DFT results

transition-state theory on optB88-vdW//r2SCAN+rVV10 gives the reaction MoOF4 → MoOF3* + F* at a full inhibitor layer of acetic acid (bound by AcOH + OH* → C2H3O2* + H2O; 3.4 per nm²), less one molecule per cell, on OH-terminated amorphous SiO2 (4.1 OH nm⁻²) (1.45 nm² periodic slab, gas held at 10 Pa) (remark: not checked against measurements; one patch of a glass that a learned potential made; the slab has a lower form; with estimated vibrations) a log10 of the forward rate constant from the adsorbed state (s⁻¹) at 400 °C of 2.0.